Calculated properties

Calculations on the reaction CCHCHCC* → CHCHC* + C2* on Mo(321) with RPBE//rev-vdW-DF2 yield a reaction barrier measured from the adsorbed reactant of 1.03 eV. Calculations on Ge-for-Se substitution in a freestanding monolayer of InSe with rev-vdW-DF2 yield a lowest-energy charge state for a mid-gap Fermi level of 0.00 e. Calculations on the reaction O-H* + HfCl4 → O-HfCl3* + HCl at a full inhibitor layer of butanoic acid (bound by nPrCOOH + OH* → C4H7O2* + H2O; 3.4 per nm²), less one molecule per cell, on amorphous SiO2 with 4.1 OH per nm² (1.45 nm² cell, gas at 10 Pa) with transition-state theory on ωB97M-V//r2SCAN+rVV10 (remark: not checked against measurements; an unconfirmed saddle; one patch of a glass that a learned potential made; the separated products may be too high; the slab has a lower form; with estimated vibrations) yield a lg(r_net / s⁻¹) per site, competing pathways excluded, T = 150 °C of 1.1, a lg(r_net / s⁻¹) per site, competing pathways excluded, T = 250 °C of 3.7 and a lg(r_net / s⁻¹) per site, competing pathways excluded, T = 350 °C of 4.1. With vdW-DF2, we obtain for SiH2 adsorbed on bare NiSi(010), in the setting Pnma, whose b is the shortest axis (coverage 0.89 per nm², reacted: split into SiH (on Ni and Si) and H (on Ni), 1 Si-H bond opened) (remark: not checked against measurements; the thin slab distorts; the surface is metastable, as it has a lower form; other products may be lower) a reactive adsorption energy E_ads vs. gas-phase adsorbate (more negative = stronger binding) of -2.46 eV. Calculations on the gas-phase electron-impact dissociative ionization GeCl(NH2) + e⁻ → Cl⁺ + Ge(NH2) + 2e⁻ with r2SCAN-D4//ωB97X-D3(BJ) (remark: not checked against measurements) yield a reaction threshold energy from thermochemistry at 0 K of 17.23 eV. Calculations on a Ga atom (neighbours O at 1.82, 1.84, 1.88, 2.01 and 2.28 Å; nearest metal Zn at 2.87 Å) in InGaZnO4 with an amorphous structure (defect-free quenched configuration #2) with LAK ΔSCF on r2SCAN geometries (remark: not checked against measurements; a learned potential made the glass) yield a Ga 2p XPS binding energy shift vs. the mean over Ga atoms in the defect-free film of 0.11 eV. Calculations on yttrium monosilicide (Cmcm) (ideal stoichiometry) with r2SCAN + transition-state theory with r2SCAN vibrations (remark: this method missed its lab check on diffusion in compounds; a lower path may exist) yield an Arrhenius activation energy of the c-axis mass-transport diffusion coefficient of Y (not the tracer coefficient) at 300 °C of 4.24 eV, a log10 D_Y (cm²/s) at 100 °C, ∥ c, net transport, not tracer of -57.8, a log10 D_Y (cm²/s) at 300 °C, ∥ c, net transport, not tracer of -37.8, a log10 D_Y (cm²/s) at 400 °C, ∥ c, net transport, not tracer of -32.3, a c-axis diffusion prefactor D_0 for net mass transport of Y (non-tracer) of 0.3 cm²/s and an activation volume ΔV* of the net-transport diffusion coefficient of Y along c (not the tracer coefficient) of 1.18 atomic volumes. With rev-vdW-DF2, we obtain for C(ads) on Ru(0001) predosed with N to 3.9 atoms per nm² (1.02 nm² of surface per periodic cell) (remark: this method missed its lab check on clean surfaces; the layer rearranges into a higher form than its reference, and a lower one may exist; the search may have missed a lower arrangement of the layer) an E_form using CH4 gas and H2 gas as references of 1.98 eV and a ΔE_ads relative to the clean surface (positive = weaker adsorption) of 0.88 eV. Calculations on a Zn atom (bonded to 4 O; 2.58 Å from the defect) at interstitial H (charge +1; as a hydroxyl; nearest metals Ga at 2.4 Å, Zn at 2.6 Å, In at 2.6 Å, Ga at 2.7 Å and Zn at 2.9 Å) in amorphous mixed oxide of indium, gallium and zinc in the atomic proportions 1:3:2 with LAK on r2SCAN geometries (remark: such values missed their lab check; a learned potential made the glass) yield a C_Q (e²qQ/h) of ⁶⁷Zn of -25.2 MHz. Calculations on SiCl2 adsorbed on Si-terminated C54-TiSi2(111) with detailed balance with unit sticking on RPBE//rev-vdW-DF2 (remark: the same calculation in rev-vdW-DF2 missed its lab check on binding energies) yield a log10(k_des/s⁻¹) at 200 °C of 4.2, a log10(k_des/s⁻¹) at 300 °C of 6.3 and a log10(k_des/s⁻¹) at 400 °C of 7.8. Calculations on gaseous In(EtCp)Me2⁻ (doublet, rearranged, anion of: (ethylcyclopentadienyl)dimethylindium) with ωB97X-D3(BJ) yield a d_min(In–C) of 2.195 Å. Calculations on MoO(OH)Br2(ads) → MoOBr2(ads) + OH(ads) on Si-terminated t-MoSi2(112) with optB88-vdW//rev-vdW-DF2 (remark: this method puts whole depositions too far uphill; the surface itself rearranges) yield a Δ_rE for separately adsorbed species of -0.66 eV. Calculations on tetragonal (P42/nmc) Hf0.5Zr0.5O2 with Gd on 12.5% of the cation sites, Ti on 6.25% of the cation sites and compensating vacancies on 3.12% of the O sites (stress-free, one quasi-random Hf13Zr13Gd4Ti2O62 cell) with DFT-PBEsol (remark: the same calculation in r2SCAN+rVV10 missed its lab check; the polar phase is strongly distorted; the tetragonal cell is distorted, and is tetragonal only on average) yield an E − E_Pca2_1 of -21.5 meV per formula unit. With rev-vdW-DF2, we obtain for a single Al adatom on bare θ-TaN(0001), ending in Ta a d_TS(ad–Ta), shortest, lowest-barrier hop of 2.64 Å, an adatom z coordinate at the saddle point of the easiest hop, with the clean surface's topmost atom at z = 0 of 2.13 Å, an atoms-in-molecules (AIM) charge at the saddle point of the minimum-barrier hop of 0.13 e and a magnitude of the adatom's Hirshfeld magnetic moment (spin only) at the easiest hop's transition state of 0.00 μ_B. Calculations on the abstraction SiHCl3(g) + SiCl3(g) → SiHCl2(g) + SiCl4(g) with transition-state theory with Eckart tunneling on PBE0-D3(BJ)//ωB97X-D3(BJ) yield a log10 of the high-pressure-limit rate constant (cm³ molecule⁻¹ s⁻¹) at 100 °C of -22.1, a log10 of the high-pressure-limit rate constant (cm³ molecule⁻¹ s⁻¹) at 200 °C of -20.4, a log10 of the high-pressure-limit rate constant (cm³ molecule⁻¹ s⁻¹) at 300 °C of -19.3 and a log10 of the high-pressure-limit rate constant (cm³ molecule⁻¹ s⁻¹) at 400 °C of -18.4. With r2SCAN+rVV10, we obtain for the reaction PH3(g) → PH2* + H* (dissociative adsorption; PH2 goes to the Ga atom and H to the As atom) at two bonded surface atoms (bare Ga and bare As) on clean Al0.5Ga0.5As(110) surface (cell cross-section 1.36 nm² parallel to the surface) (remark: one random arrangement of the alloy) a change in activation energy on including ZPE, with the adsorbed state as the initial state of -0.11 eV, a zero-point vibrational contribution to the energy of the activated complex, relative to the separated reactants of -0.04 eV, a ΔZPE_ads before reaction of 0.08 eV and a zero-point correction to ΔE_rxn, from the separated reactants to the product of 0.03 eV. Calculations on gaseous Zr(SiH3)4 with PBE0-D3(BJ) yield a total dipole moment of 0.05 D, a HOMO energy level of -7.31 eV, a calculated energy difference between the LUMO and the HOMO of 4.09 eV, a zero-point energy (ZPE) of 241.5 kJ mol⁻¹, a S⦵(298 K) of 521 J/(mol K) and an ω of the strongest IR band (harmonic) of 808 cm^-1. Calculations on one Mo atom on free-standing monolayer 1H-MoTe2 with one Mo vacancy with r2SCAN+rVV10 (remark: this method missed its lab check) yield a binding energy at the most stable site, relative to the free atom (positive = bound) of 9.87 eV, an E_TS (through-sheet penetration, free atom = 0) of -2.88 eV, a most favorable site energy measured from bulk molybdenum of -3.88 eV, an E_TS for penetration vs. bulk Mo of 3.11 eV, a relative energy of the deepest site (zero: adatom on pristine sheet) of -8.83 eV and an E_TS for penetration vs. adatom on the pristine sheet of -1.84 eV. Calculations on the Σ21 (4-21)[11-2] symmetric tilt grain boundary in diamond-cubic C with DFT-r2SCAN yield a shortest C-C distance of 1.46 Å. Calculations on calcium-doped tetragonal HfO2 (space group P42/nmc) with Ca on 3.12% of its cation sites and compensating vacancies on 1.56% of its O sites (polar-phase (111) in-plane lattice, ε_∥ = -2%, this phase in its lowest-energy epitaxial orientation, single quasirandom Hf31CaO63 supercell) with DFT (LDA) (remark: the same calculation in r2SCAN+rVV10 missed its lab check; the tetragonal cell is distorted, and is tetragonal only on average; functionals disagree widely) yield a mean static k value at fixed strain of 31.3, a strain-clamped static relative permittivity normal to the film, c axis at about 55° to the normal of 35.2, a minimum principal value of the static relative permittivity tensor at fixed strain of 17.2, a middle principal static relative permittivity at fixed strain of 31.4 and a greatest principal value of the static relative permittivity tensor at zero strain change of 45.4. Calculations on the reaction Al(CH3CH(CH2)CH3)2(hfac)* → Al(CH3CH(CH2)CH3)(hfac)* + CH3CH(CH2)CH3* on Al-terminated θ-CuAl2(001) (hfac: hexafluoroacetylacetonate) with rev-vdW-DF2 (remark: this method puts whole depositions too far uphill) yield a Δ_rE for separately adsorbed species of -0.39 eV. Calculations on an O atom (bonded to 1 In and 2 Ga; 3.53 Å from the defect) at an O vacancy (charge +2; the missing O was bonded to 2 In, 1 Ga and 1 Zn; nearest metals Zn at 2.5 Å, In at 2.8 Å, Ga at 2.8 Å, In at 3.3 Å and In at 3.5 Å) in amorphous In-Ga-Zn oxide (In:Ga:Zn = 3:2:1) with DFT-r2SCAN (remark: not checked against measurements; a learned potential made the glass; includes a lasting rearrangement of the glass; without the cell's charged background, about 0.2 eV higher per unit of positive charge; with the core hole its sign may differ) yield an initial-state ΔBE(O 1s) vs. the O mean in the defect-free film of 0.17 eV and an initial-state contribution to the O 1s binding energy shift, referenced to the same atom with no defect present of 0.11 eV. With DFT-HSE06, we obtain for ZnO in the wurtzite structure (stress-free, single domain) a C11 of 213 GPa, a C12 of 121 GPa, a C13 of 105 GPa, a C33 of 219 GPa and a C44 of 43 GPa. With r2SCAN on r2SCAN+rVV10 geometries, we obtain for intact adsorbed AlCl3 on amorphous Al2O3 with a surface OH density of 7.2 nm⁻² (adsorbate coverage of 0.90 per nm²) (remark: one small patch, and a learned potential made the glass; the surface is metastable, as it has a lower form; a bond of the surface opens) a vacuum level (VL) shift due to the adsorbate, referenced to the adsorbate-free surface of 0.95 eV.